Crystal	Case	Theory	Remark	Result
vapor-phase reaction of the amidinate Rh(Me-amd)(CO)₂ with CH₄ yielding RhH(Me-amd)(CH₃)(CO)₂	Me-amd: N,N'-dimethylacetamidinate	ωB97X-D3(BJ)	-	internuclear distance R(C-H) of the ruptured bond in the reaction product 2.49 angstrom; residual C···H Mayer bond order in the product after cleavage of that bond 0.04; Rh-C distance in the product (new bond) 2.08 angstrom; MBO(Rh–C) for the new bond in the product 0.92; Rh-H distance in the product (new bond) 1.55 angstrom; MBO(Rh–H) for the new bond in the product 0.87
amorphous HfO2 with 6.7 OH per nm²	band of the Hf-O stretch of O bonded to two Hf (mixed with the Hf-O stretch of OH bonded to two Hf; one mode per cell) at the reacting site before the step O-H* + O-HfCl3* → (O)2HfCl2* + HCl (earlier: HfCl4 binds at O-H and loses Cl as HCl), 1.2 nm² cell	rev-vdW-DF2	not checked against measurements; one small patch, and a learned potential made the glass; less sure, as it couples to atoms that were held	infrared band strength per cell for out-of-plane polarisation 5.6 km/mol
β-Ga₂O₃	point defect Mo_Ga, Ga(tetrahedral) site, defect charge +1, total spin moment 2 μ_B	r²SCAN	-	d_NN(Mo–O) 1.86 angstrom; Mo–O stretching force constant for the nearest O atom 19.2 eV/Å²; distance between Mo and its 2nd closest neighboring O atom 1.92 angstrom; k_stretch(Mo–O) for the 2nd closest O atom to Mo 15.4 eV/Å²; molybdenum–oxygen separation for the 3rd to 4th closest neighbouring oxygen atoms 1.93 angstrom; spring constant for stretching between molybdenum and the 3rd to 4th closest oxygen atoms 14.3 eV/Å²
V single atom on a free-standing 1H-WS₂ monolayer with a single O-for-S substitution in the top S layer	relaxed adsorption geometry, approach from above, periodic sheet of 81 atoms	HSE06+rVV10 on r2SCAN+rVV10 geometries	-	HOMO level, with the atom-side vacuum level as zero -5.07 eV; lowest unoccupied level relative to vacuum on the atom side -3.62 eV
pristine cobalt (0001) substrate	C atom (bonded to 3 H and C) of intact adsorbed BuSH, surface concentration Γ = 1.19 nm⁻²	PBEsol ΔSCF on r2SCAN+rVV10 geometries	its lab check passed, but had no case like this; at best metastable, as a reacted form is lower; the hole is probably overscreened in this small cell	C 1s binding energy (referenced to the Fermi level, calibrated to one measured line) 284.81 eV
bare W(110)	Si atom (bonded to C and 3 Cl) of intact adsorbed Si(nPr)Cl3, coverage 0.88 per nm²	RPBE ΔSCF on r2SCAN+rVV10 geometries	its lab check passed, but had no case like this; at best metastable, as a reacted form is lower	Si 2p3/2 binding energy (referenced to the Fermi level, calibrated to one measured line) 102.60 eV
2-atom Nb nanocluster on a single-layer 1T-SnS₂ nanosheet	putative global minimum, including any reaction with the surface	GGA-PBEsol	the same calculation in r2SCAN+rVV10 missed its lab check; it reacts with the surface, and a lower structure may well be missing; the program warned about an electronic state	mean adsorption energy per atom relative to free atoms (positive = exothermic) 7.54 eV
Ni solute at the (112̄3)[11̄00] symmetrical tilt grain boundary in hcp Ru	Ru-site substitution at the loosest site, GB area per solute 0.83 nm²	r²SCAN	this method missed its lab check	energy of the segregated solute minus that of the solute on a substitutional site in bulk Ru -0.29 eV